Computed values

| crystal | symmetry | system | method | Bader charge on Zr [e] | magnetic moment on the Zr atom [μ_B] | relaxation volume [Å³] | nearest Zr–Al separation [angstrom] | nearest Zr–Sc separation [angstrom] |
|---|---|---|---|---|---|---|---|---|
| scandium trialuminide | Pm-3m | Zr on the Al site (ZrAl) | r²SCAN | 0.49 | 0 | 13.7 | 2.88 | 2.98 |